Computed values

Al₂O₃ (amorphous, 7.2 surface OH per nm²), C atom (in a molecule with no bond to the surface; bonded to 3 C and Ru; one of 2 alike) of intact adsorbed tricarbonyl(2,3-dimethylbutadiene)ruthenium, at a coverage of 0.90/nm² | HSE06 ΔSCF on r2SCAN+rVV10 geometries (remark: its lab check passed, but had no case like this; one small patch, and a learned potential made the glass; the surface is metastable, as it has a lower form) | core-level C 1s binding energy (from the vacuum level of the adsorbate-free surface, calibrated to one measured line): 290.63 eV
bare Al(111), C atom (in CO; bonded to O, and to Al of the surface) of the adsorbed product of the step W(CO)6 → W(CO)5* + CO*, coverage 0.91 per nm² | r2SCAN ΔSCF on r2SCAN+rVV10 geometries (remark: its lab check passed, but had no case like this; the product may have lower forms) | core-level C 1s binding energy (from the Fermi level, calibrated to one measured line): 285.85 eV
SiO₂(101) (α-cristobalite, single SiOH: 4.9 nm⁻²), C atom (in CHNiO2; bonded to H, 2 O and Ni) of the adsorbed product of the step O-Ni(C5H5)* + HCOOH → O-Ni(O2CH)* + CpH (earlier: NiCp2 binds at O-H and loses Cp as CpH), at a coverage of 0.61/nm² | r2SCAN ΔSCF on r2SCAN+rVV10 geometries (remark: its lab check passed, but had no case like this; the product may have lower forms; less sure, as electrons probably drifted into a level that the hole pulls down) | core-level C 1s binding energy (from the vacuum level of the adsorbate-free surface, calibrated to one measured line): 294.48 eV
bare zinc-blende ZnS(110), C atom (bonded to 3 H and C) of intact adsorbed EtSH, at a coverage of 0.82/nm² | r2SCAN ΔSCF on r2SCAN+rVV10 geometries (remark: its lab check passed, but had no case like this) | core-level C 1s binding energy (from the vacuum level of the adsorbate-free surface, calibrated to one measured line): 290.59 eV
TiN(111), with a full layer of NH in the places of the next N, C atom (bonded to 3 H and Al; one of 3 alike) of intact adsorbed AlMe3, coverage 1.08 per nm² | PBEsol ΔSCF on r2SCAN+rVV10 geometries (remark: its lab check passed, but had no case like this; an idealized termination; the hole is probably overscreened in this small cell) | core-level C 1s binding energy (from the Fermi level, calibrated to one measured line): 283.76 eV
clean m-ZrO₂(-111), C atom (in C12H10Co2O6; bonded to O, C and 2 Co) of reacted dicobalt hexacarbonyl tert-butylacetylene (rearranged), at a coverage of 0.75/nm² | HSE06 ΔSCF on r2SCAN+rVV10 geometries (remark: its lab check passed, but had no case like this; other products may be lower; less sure, as electrons probably drifted into a level that the hole pulls down) | core-level C 1s binding energy (from the vacuum level of the adsorbate-free surface, calibrated to one measured line): 291.79 eV
bare Ru(0001), C atom (bonded to 2 H, N and C; one of 2 alike) of intact adsorbed HNEt2, coverage 0.99 per nm² | PBEsol ΔSCF on r2SCAN+rVV10 geometries (remark: its lab check passed, but had no case like this) | core-level C 1s binding energy (from the Fermi level, calibrated to one measured line): 285.50 eV
hydroxylated monoclinic HfO₂ (-111) facet with 2.3 terminal OH and 2.3 μ-OH groups per nm², C atom (in C2H6GaO; bonded to 2 H, C and Ga) of the adsorbed product of the step O-GaEt2* + H2O → O-GaEt(OH)* + C2H6 (earlier: GaEt3 binds at O-H and loses Et as C2H6), at a coverage of 0.76/nm² | r2SCAN ΔSCF on r2SCAN+rVV10 geometries (remark: its lab check passed, but had no case like this; the product may have lower forms) | core-level C 1s binding energy (from the vacuum level of the adsorbate-free surface, calibrated to one measured line): 289.60 eV
p(2×1)-O/Mo(110) (0.5 ML, threefold hollow), C atom (in C12H10Co2O6; bonded to O, C and 2 Co) of reacted dicobalt hexacarbonyl tert-butylacetylene (rearranged), at a coverage of 0.55/nm² | r2SCAN ΔSCF on r2SCAN+rVV10 geometries (remark: its lab check passed, but had no case like this; other products may be lower) | core-level C 1s binding energy (from the Fermi level, calibrated to one measured line): 285.30 eV
hydroxylated anatase TiO₂ (001) facet with 4.7 singly coordinated OH groups per nm², C atom (in C10H31N5Ta; bonded to 3 H and N; one of 10 alike) of reacted Ta(NMe2)5 (turned into C10H31N5Ta (with H from the slab, on O)), at a coverage of 0.78/nm² | r2SCAN ΔSCF on r2SCAN+rVV10 geometries (remark: its lab check passed, but had no case like this; the real surface's full reconstruction is left out; other products may be lower) | core-level C 1s binding energy (from the vacuum level of the adsorbate-free surface, calibrated to one measured line): 290.66 eV
fluorinated wurtzite-phase ZnO(10-10) carrying 11.9 F/nm², C atom (in C2H6Al; bonded to 3 H and Al) of reacted AlMe2Cl (split into C2H6Al (on F, O and Zn) and Cl (on Zn)), at a coverage of 0.75/nm² | r2SCAN ΔSCF on r2SCAN+rVV10 geometries (remark: its lab check passed, but had no case like this; the surface is metastable, as it has a lower form; other products may be lower) | core-level C 1s binding energy (from the vacuum level of the adsorbate-free surface, calibrated to one measured line): 288.94 eV
bixbyite-phase Y₂O₃(111) after hydroxylation, with 3.1 OH/nm² in bridging positions, C atom (in C5HF6O2; bonded to H and 2 C) of reacted hexafluoroacetylacetone (enol) (split into C5HF6O2 (on Y) and H (on O)), at a coverage of 0.52/nm² | PBEsol ΔSCF on r2SCAN+rVV10 geometries (remark: its lab check passed, but had no case like this; other products may be lower; less sure, as electrons probably drifted into a level that the hole pulls down) | core-level C 1s binding energy (from the vacuum level of the adsorbate-free surface, calibrated to one measured line): 289.31 eV
θ-TaN(0001), with a full layer of NH in the places of the next N, C atom (in C6H18HfN3; bonded to 3 H and N; one of 6 alike) of the adsorbed product of the step N-H* + Hf(NMe2)4 → N-Hf(NMe2)3* + HNMe2, at a coverage of 1.12/nm² | r2SCAN ΔSCF on r2SCAN+rVV10 geometries (remark: its lab check passed, but had no case like this; an idealized termination; the program warned about the relaxation's electronic state; the slab is probably too thin, so it may be 0.4 eV off; the product may have lower forms; the hole is probably overscreened in this small cell) | core-level C 1s binding energy (from the Fermi level, calibrated to one measured line): 285.52 eV
clean GaAs(110), C atom (bonded to 3 H and Al, and to Ga of the surface) of intact adsorbed AlMe3, at a coverage of 0.74/nm² | HSE06 ΔSCF on r2SCAN+rVV10 geometries (remark: its lab check passed, but had no case like this) | core-level C 1s binding energy (from the vacuum level of the adsorbate-free surface, calibrated to one measured line): 288.93 eV
InGaZnO₄ (amorphous, 6.9 surface OH per nm²), C atom (in C6H14O2Ti; bonded to 3 H and C; one of 4 alike) of the adsorbed product of the step O-H* + O-Ti(OiPr)3* → (O)2Ti(OiPr)2* + iPrOH (earlier: Ti(OiPr)4 binds at O-H and loses OiPr as iPrOH), at a coverage of 0.86/nm² | HSE06 ΔSCF on r2SCAN+rVV10 geometries (remark: its lab check passed, but had no case like this; one small patch, and a learned potential made the glass; the surface is metastable, as it has a lower form; the product may have lower forms) | core-level C 1s binding energy (from the vacuum level of the adsorbate-free surface, calibrated to one measured line): 289.80 eV
Ta₂O₅ (amorphous, 4.7 surface OH per nm²), C atom (in C8H19N2Ta; bonded to N and 3 C) of the adsorbed product of the step O-H* + O-Ta(NtBu)(NEt2)2* → (O)2Ta(NtBu)(NEt2)* + HNEt2 (earlier: Ta(NtBu)(NEt2)3 binds at O-H and loses NEt2 as HNEt2), at a coverage of 0.79/nm² | r2SCAN ΔSCF on r2SCAN+rVV10 geometries (remark: its lab check passed, but had no case like this; one small patch, and a learned potential made the glass; the surface is metastable, as it has a lower form; the product may have lower forms) | core-level C 1s binding energy (from the vacuum level of the adsorbate-free surface, calibrated to one measured line): 290.12 eV
β-Si3N4(0001) with 6.0 NH2 and 6.0 NH per nm², C atom (in C4H12N2Si; bonded to 2 H and N) of the adsorbed product of the step N-SiH(NMe2)2* + H → N-SiH(NMe2)(NMeCH2)* + H2 (earlier: SiH(NMe2)3 binds at N-H and loses NMe2 as HNMe2), coverage 0.67 per nm² | r2SCAN ΔSCF on r2SCAN+rVV10 geometries (remark: its lab check passed, but had no case like this; the product may have lower forms; less sure, as electrons probably drifted into a level that the hole pulls down; about the mean of a spin-split line) | core-level C 1s binding energy (from the vacuum level of the adsorbate-free surface, calibrated to one measured line): 288.78 eV
bare Ta(110), C atom (in C4H12NSi; bonded to 3 H and Si) of reacted SiMe2(NMe2)2 (split into C4H12NSi (on Ta), C2H5N (on Ta) and H (on Ta)), coverage 0.81 per nm² | RPBE ΔSCF on r2SCAN+rVV10 geometries (remark: its lab check passed, but had no case like this; other products may be lower) | core-level C 1s binding energy (from the Fermi level, calibrated to one measured line): 284.20 eV
bare Cu(100), C atom (in C2H6Al; bonded to 3 H and Al) of the adsorbed product of the step AlMe3 → AlMe2* + Me*, coverage 0.99 per nm² | r2SCAN ΔSCF on r2SCAN+rVV10 geometries (remark: its lab check passed, but had no case like this; the product may have lower forms) | core-level C 1s binding energy (from the Fermi level, calibrated to one measured line): 283.28 eV
pristine C54 TiSi₂(001), C atom (bonded to 2 H and O, and to Si of the surface) of intact adsorbed HCHO, at a coverage of 0.64/nm² | RPBE ΔSCF on r2SCAN+rVV10 geometries (remark: its lab check passed, but had no case like this; the thin slab distorts; the surface is metastable, as it has a lower form) | core-level C 1s binding energy (from the Fermi level, calibrated to one measured line): 285.57 eV
clean (100) surface of germanium with p(2×2) ordering of buckled dimers, C atom (bonded to 3 H and Si; one of 3 alike) of intact adsorbed SiHMe3, at a coverage of 0.78/nm² | r2SCAN ΔSCF on r2SCAN+rVV10 geometries (remark: its lab check passed, but had no case like this) | core-level C 1s binding energy (from the vacuum level of the adsorbate-free surface, calibrated to one measured line): 289.18 eV
bare AlN(10-10), C atom (bonded to 3 H and Si; one of 6 alike) of intact adsorbed SiMe3(NHSiMe3), coverage 0.59 per nm² | r2SCAN ΔSCF on r2SCAN+rVV10 geometries (remark: its lab check passed, but had no case like this; at best metastable, as a reacted form is lower) | core-level C 1s binding energy (from the vacuum level of the adsorbate-free surface, calibrated to one measured line): 290.14 eV
buckled-dimer Si₀.₅Ge₀.₅(100)p(2×2) surface without adsorbates, C atom (bonded to H and 2 C, and to Ge of the surface) of intact adsorbed RuCp2, at a coverage of 0.82/nm² | r2SCAN ΔSCF on r2SCAN+rVV10 geometries (remark: its lab check passed, but had no case like this; one random arrangement of the alloy; partly dissociated, with a bond stretched by over 18%) | core-level C 1s binding energy (from the vacuum level of the adsorbate-free surface, calibrated to one measured line): 289.24 eV
clean Ir(111) surface, C atom (bonded to 2 H, and to 2 Ir of the surface) of intact adsorbed CH2, at a coverage of 0.98/nm² | r2SCAN ΔSCF on r2SCAN+rVV10 geometries (remark: at best metastable, as a reacted form is lower) | core-level C 1s binding energy (from the Fermi level, calibrated to one measured line): 282.98 eV